PBEsol on rescaled r2SCAN geometries gives iodine at an interstitial site in ruthenium aluminide [Pm-3m, #221] (I kicks out one Al and occupies its site, HI and H2 partial pressures of 1 bar each, neglecting compound formation) (remark: not checked against measurements; the lowest interstitial has a host atom off its site, which may take a high barrier to reach; the small cell strains the interstitial, raising its energy) a log10 of the solubility in I atoms per host atom (100 °C) of -111.5, a log10 of the solubility in I atoms per host atom (400 °C) of -64.0 and a log10 of the solubility in I atoms per host atom (800 °C) of -41.9.
DD-PBE0 on HSE06 geometries predicts that Ta on Hf's site next to Y on Hf's site in monoclinic HfO2 [P21/c] (charge -1, spin 1/2, about C1 symmetry, nucleus: Hf with 7 O at 2.01 to 2.28 Å, 3.4 Å from the atom with the most spin) has a net spin on the atom (in its Voronoi cell) of 0.010 electrons.
r2SCAN+rVV10 predicts that rearranged bare-surface C54-TiSi2(001) with 15.3 S atoms per nm² adsorbed (simulation cell with a 1.57 nm² cross-section parallel to the surface) (remark: a rebuilt layer, which a real surface needn't reach) has a mean Bader charge before the modification (surface Si bonded to 1 S of the added atoms) of -0.62 e, a mean Bader charge after the modification (surface Si bonded to 1 S of the added atoms) of -0.17 e, a mean length of the intact back bonds to Si, Ti before the modification (surface Si bonded to 1 S of the added atoms) of 2.640 Å and a mean length of the intact back bonds to Si, Ti after the modification (surface Si bonded to 1 S of the added atoms) of 2.624 Å.
HSE06 hybrid DFT gives a •N≡Si2Ga dangling bond with an added F, near the interface of Si3N4 on polar-face GaN (interface 1, GaN (0001) (Ga face)/amorphous Si3N4, d = 1.3 Å into the Si3N4) (remark: one site in one model; the passivant doesn't stay bonded at the defect; the defect moves or rebonds away from this site) a net spin moment (charge state -1) of 1 μB, a length of the F atom's shortest bond, to Ga (charge state -1) of 1.982 Å, an intrinsic atomic orbital (IAO) charge of the F atom (charge state -1) of -0.51 e and a largest Hirshfeld spin of one atom, on N (charge state -1) of 0.49 μB.
r2SCAN+rVV10 gives Zn-substituted m-phase Hf0.5Zr0.5O2 (P21/c) with a Zn cation fraction of 3.12% and a compensating O-vacancy fraction of 1.56% (Zr16Hf15ZnO63 SQS supercell, one configuration, matched to the polar phase's (111) plane at +2% biaxial strain, own lowest-energy orientation) (remark: not checked against measurements) a mean static permittivity (at fixed strain) of 19.8, a static permittivity normal to the film (at fixed strain, with its long axis at about 55° to the film's normal, its twofold axis at about 55° to the film's normal and the normal within its obtuse angle) of 20.9, a mean optical permittivity of 4.84, a lowest principal static permittivity (at fixed strain) of 17.1, a middle principal static permittivity (at fixed strain) of 20.7 and a highest principal static permittivity (at fixed strain) of 21.6.
PBEsol ΔSCF on r2SCAN+rVV10 geometries gives an O atom (bonded to 4 Cu of the surface) of adsorbed atomic O on uncovered (100) face of copper (surface coverage 0.99 nm⁻²) (remark: not checked against measurements) a core-level O 1s binding-energy shift (relative to O bonded to 2 H in gaseous H2O, after adding the adsorbate-free surface's work function) of -5.63 eV.
r2SCAN meta-GGA predicts that 4.5×10²⁰ cm⁻³ In-doped SiC (polytype 3C, F-43m, Si-site dopant fraction 0.926%) (neutral dopants in a periodic supercell, lattice constants fixed at the undoped r2SCAN values, -43m site symmetry) (remark: not checked against measurements) has a magnetic moment per dopant of 0.40 μB.
r2SCAN meta-GGA predicts that an P-for-Si substitution at a Si dangling bond with three N back-bonds near the interface of Si3N4 on polar Al0.25Ga0.75N surfaces (interface 2, Al0.25Ga0.75N (000-1) (N face)/amorphous Si3N4, d = 1.0 Å into the Si3N4) (remark: one site in one model; one charge is only metastable; the glass itself may hold the carrier; the same calculation in HSE06 missed its lab check) has a transition level above valence band of Al0.25Ga0.75N (-1/-2) of 3.36 eV.
RPBE//rev-vdW-DF2 gives cod(ads) + O(ads) → cyclo[CCH2CH2CHCHCH2CH2CH](ads) + OH(ads) on Ir(100) (cod: 1,5-cyclooctadiene) an activation barrier from the separately adsorbed reactants of 0.86 eV.
r2SCAN+rVV10 on r2SCAN geometries predicts that an extra Y atom in amorphous SiOₓ with x = 1.5 (charge +1, mean over cells) (remark: not checked against measurements; the glass is a bond-switching model; charge or spin leaves the guest in some cells; a lower path may be missing; the glass settles at the lowest site, which raises the barrier) has a barrier to migrate 10 Å from its lowest site of 2.31 eV.
r2SCAN meta-GGA predicts that P-4m2 GaAlAs2 with 6.8×10²⁰ C atoms/cm³ occupying 3.12% of the As positions (ordered alloy host at its undoped r2SCAN lattice constants, with a periodic neutral impurity array) (remark: the same calculation in HSE06 missed its lab check) has a change from spin-orbit coupling in the optical effective mass (undoped host with as many holes in rigid bands) of 23 %.
rev-vdW-DF2//r2SCAN+rVV10 gives the etch step (*Ge)SiHCl2 + HF(g) → *GeH + SiHCl2F(g) (HF breaking the last Si-Ge back bond) on hydrogen-terminated germanium (111) with one Ge-H bond per top-layer atom (computational cell spanning 1.25 nm² in the surface plane) (remark: r2SCAN+rVV10 missed its lab check on barriers) an activation barrier (from the adsorbed state) of 1.44 eV, a transition-state energy (relative to the separated reactants) of 1.23 eV and a reverse barrier (from the adsorbed products) of 2.25 eV.
binary-encounter-Bethe (BEB) theory on G0W0 levels//ωB97X-D3(BJ) predicts that gaseous GaMeEt (name: ethyl(methyl)gallium) (remark: not checked against measurements) has a total electron-impact ionization cross section at 8 eV of 0.173 Å², a total electron-impact ionization cross section at 10 eV of 0.590 Å², a total electron-impact ionization cross section at 12 eV of 1.16 Å², a total electron-impact ionization cross section at 15 eV of 2.55 Å², a total electron-impact ionization cross section at 20 eV of 5.57 Å² and a total electron-impact ionization cross section at 30 eV of 9.60 Å².
DD-PBE0 on HSE06 geometries predicts that a fluorine-on-oxygen substitution neighboring fluorine at an interstitial site in m-zirconia (charge +1, spin 1/2, on the O site with 3 Zr at a mean 2.09 Å, about C1 symmetry, nucleus: Zr with 7 O at 2.06 to 2.32 Å and 1 F at 2.18 Å, 2.24 Å from the atom with the most spin) has a quadrupole coupling eQVzz/h of ⁹¹Zr of -26.4 MHz and a net spin on the atom (in its Voronoi cell) of -0.005 electrons.
B3LYP-D4/C-PCM predicts that the third transition state in the aqueous cleavage of the Ge-Ge bond of Ge(GeH3)(OH)2-GeH3 (a cluster model of germanium) by F⁻ (6 further explicit waters, etchant at 1 mol/L, associative path; at this point: H transfer) has a Ge-Ge distance (bond to the leaving group) of 4.092 Å and a magnitude of the imaginary frequency of 1417 cm-1.
HSE06 ΔSCF predicts that an O atom (bonded to 4 Hf at 2.06 to 2.26 Å; 2.6 Å from the defect's centre; 2.4 Å into the monoclinic HfO2 from the interface) at an O vacancy (charge -2; 3.5 Å into the monoclinic HfO2 from the interface) in a stack of monoclinic HfO2(001) on amorphous SiO2 (remark: atoms' shifts narrowly missed their lab check; one small model of the interface) has a core-level O 1s binding-energy shift (relative to the same atom without the defect) of -0.40 eV.
r2SCAN+rVV10 gives a 6-atom ruthenium cluster on the α-cristobalite SiO2(101) surface functionalized with 4.9 NH2 groups per nm² (putative global minimum, unreacted with the surface) (remark: this method missed its lab check; may include a change of the surface itself; an atom lies within the surface; includes the cost of raising sunken adatoms to the surface; includes a change of depth between the clusters; the program warned about an electronic state; the surface is metastable, as it has a lower form) an energy to detach one atom as an isolated adatom of 2.78 eV.
r2SCAN ΔSCF gives a Zn atom (neighbours O at 1.97, 2.00 and 2.06 Å; H at 1.58 Å; nearest metal Zn at 2.78 Å; 1.58 Å from the defect) at an O vacancy holding one H (charge +1; as H on metal; the missing O was bonded to 1 Ga and 2 Zn; nearest metals Zn at 1.6 Å, Zn at 1.9 Å, Ga at 2.8 Å, Ga at 3.2 Å and Ga at 3.4 Å) in Ga-Zn-O in the amorphous phase (Ga:Zn at. ratio 1:1) (remark: not checked against measurements; a learned potential made the glass; includes a lasting rearrangement of the glass; without the cell's charged background, about 0.2 eV higher per unit of positive charge) a core-level Zn 2p binding-energy shift (relative to its element's mean in the defect-free film) of 0.39 eV.
G0W0@ωB97X-D3(BJ)//ωB97X-D3(BJ) predicts that gaseous TaF4(SMe) (name: tetrafluoro(methanethiolato)tantalum) (remark: not checked against measurements) has a binding energy of occupied level 19 (counted from the highest, with levels of like energy grouped) of 36.1 eV and a binding energy of occupied level 20 (counted from the highest, with levels of like energy grouped) of 36.9 eV.
PBEsol on HSE06 geometries gives F on O's site next to Ta on Hf's site in HfZrO4 [Pc] (polar orthorhombic phase, Hf and Zr in alternate (001) planes, charge -1, spin 1/2, on the O site with 2 Hf and 2 Zr at a mean 2.19 Å, about C1 symmetry, nucleus: O with 1 Ta at 2.09 Å, 2 Zr at 2.09 to 2.10 Å and 1 Hf at 2.48 Å, 2.09 Å from the atom with the most spin) (remark: this charge is never the stable one) an isotropic ¹⁷O hyperfine coupling a of -0.17 MHz, an axial ¹⁷O hyperfine coupling b (A∥ = a + 2b) of -5.41 MHz, a quadrupole coupling eQVzz/h of ¹⁷O of -1.93 MHz and a net spin on the atom (in its Voronoi cell) of 0.058 electrons.
r2SCAN meta-GGA predicts that a Zn atom (with a share of the trapped electrons; neighbours O at 1.95 and 2.04 Å; H at 1.68 Å; nearest metal In at 2.57 Å; 1.68 Å from the defect) at an O vacancy holding one H (charge -1; as H on metal; the missing O was bonded to 2 In and 2 Zn; nearest metals Zn at 1.7 Å, Zn at 1.9 Å, In at 2.4 Å, Zn at 2.5 Å and Ga at 3.2 Å) in amorphous In-Ga-Zn oxide (In:Ga:Zn = 3:1:1) (remark: a learned potential made the glass; it may ionize in a larger cell; metals trap two of the electrons, and in HSE06 such forms are almost never as stable as charge +1; includes a lasting rearrangement of the glass) has a gain of s electrons in the atom's sphere (relative to the same atom without the defect) of 0.09.
r2SCAN meta-GGA gives a Ga atom (bonded to 5 O; 3.92 Å from the defect) at an O vacancy holding two H (charge +2; as one H on metal and a hydroxyl; the missing O was bonded to 3 Ga; nearest metals Ga at 1.9 Å, Ga at 2.0 Å, Ga at 2.1 Å, Zn at 3.0 Å and Ga at 3.1 Å) in Ga-Zn-O in the amorphous phase (Ga:Zn at. ratio 5:1) (remark: not checked against measurements; a learned potential made the glass; without the cell's charged background, about 0.2 eV higher per unit of positive charge; with the core hole its sign may differ) an initial-state Ga 1s binding-energy shift (relative to its element's mean in the defect-free film) of -0.27 eV and an initial-state Ga 1s binding-energy shift (relative to the same atom without the defect) of 0.08 eV.
r2SCAN+rVV10 predicts that a BaTiO3–BaZrO3 perovskite superlattice with (111) orientation (1 and 1 cation planes in turn, stress-free, space group Fm-3m) (remark: not checked against measurements) has a mean bond length of Ba of 2.889 Å, a shortest bond of Ba of 2.889 Å, an effective coordination number of Ba of 12.0, a largest displacement of Ba from its ideal site of 0.00 Å, a mean bond length of Zr of 2.103 Å and a shortest bond of Zr of 2.103 Å.
r2SCAN molecular dynamics gives one impact of a neutral 25 eV Ar atom on pristine MgO(100) (normal incidence, on a line 1.09 Å from O and 1.11 Å from Mg, both at the top, slab at 0 K, depth measured down from the highest host atom, negative above it) (remark: one trajectory, not a mean) a distance from the projectile to its nearest atom (at 1.2 fs) of 4.02 Å, a distance from the projectile to its nearest atom (at 7.1 fs) of 3.40 Å, a distance from the projectile to its nearest atom (at 13 fs) of 2.79 Å, a distance from the projectile to its nearest atom (at 19 fs) of 2.23 Å, a distance from the projectile to its nearest atom (at 25.5 fs) of 1.77 Å and a distance from the projectile to its nearest atom (at 28.7 fs) of 1.67 Å.